Computed values

short-circuited TiC(001)/KNbO₃(001)/TiC(001) heterostructure with KNbO₃ in the tetragonal P4mm phase, 16 cation planes thick, ending in NbO2 below and KO above, rock-salt TiC strained to fit the film, abrupt single-domain model, polarized away from the top interface, planes counted from the interface that the polarization points away from
functional: r2SCAN+rVV10
remark: not checked against measurements; the electrode is strained by up to 8.1%
DOS(EF) of cation plane 13: 0.0038 per eV per cation
DOS(EF) of cation plane 14: 0.24 per eV per cation
DOS(EF) of cation plane 15: 0.0032 per eV per cation
DOS(EF) of cation plane 16: 0.13 per eV per cation